First-principles data

crystal; system; method; remark; result
amorphous GaZnO_x (Ga/Zn = 2/1); "Ga atom (neighbours O at 1.86, 1.87, 1.94, 1.95 and 2.21 Å; nearest metal Ga at 2.73 Å; 2.01 Å from the defect) at an O vacancy holding one H (charge 0; as H on metal; the missing O was bonded to 2 Ga and 1 Zn; nearest metals Ga at 1.9 Å, Ga at 2.0 Å, Zn at 2.1 Å, Ga at 2.6 Å and Zn at 3.1 Å)"; LAK on r2SCAN geometries; "a learned potential made the glass; this form is never the stable one in HSE06"; "net s spin on the atom (in its PAW sphere) 0.005 electrons; net p spin on the atom (in its PAW sphere) 0.004 electrons; net d spin on the atom (in its PAW sphere) 0.001 electrons"
dissociation of adsorbed CHCH2CHC into adsorbed CCH2CHC and H on Ru(0001); -; harmonic transition-state theory on rev-vdW-DF2; this method missed its lab check on barriers; "log10 of the forward rate constant in s⁻¹ (200 °C) 11.7; log10 of the forward rate constant in s⁻¹ (300 °C) 12.0; log10 of the forward rate constant in s⁻¹ (400 °C) 12.2; log10 of the backward rate constant in s⁻¹ (300 °C, per site at unit coverages) 7.4"